{"compound": "NbAgIn2", "space_group": "P4/mmm", "method": "sX-LDA", "density of states within about 0.4 eV of the Fermi level [states/eV per atom]": 0.262}
{"compound": "MgYIn", "space_group": "P31m", "system": "Mn substituting for Mg, 1 in 9", "method": "SOGGA", "density of states within about 0.4 eV of the Fermi level [states/eV per atom]": 0.434, "spin polarisation near the Fermi level [%]": -21.84, "net spin moment of the cell [μB]": 4.569, "largest spin moment on one atom [μB]": 3.758}